DFT results

| crystal | symmetry | theory | result |
|---|---|---|---|
| Li5Sn | Immm | r2SCAN | theoretical band gap 0.00 eV |
| NaFe2Cl7 | P21, No. 4 | PBE | net moment 0.00 μB/atom |
| Fe5Zn2P | I4/mcm, No. 140 | r2SCAN | theoretical band gap 0.00 eV |
| K2InBi | C2/c, No. 15 | r2SCAN | net moment 0.00 μB/atom |